First-principles data

* SiO2 on Si(001) under 1.5% biaxial tension, Si atom (bonded to 3 O at 1.64 to 1.65 Å and 1 Si at 2.43 Å; 1.3 Å into the amorphous SiO2 from the interface) in a stack: HSE06 ΔSCF (remark: atoms' shifts narrowly missed their lab check; one small model of the interface; the frozen core made Si's shifts 12% too large in test molecules; includes this model's interface dipole) ΔE$_{B}$(Si 2p) referenced to the average line position inside the silicon 3.13 eV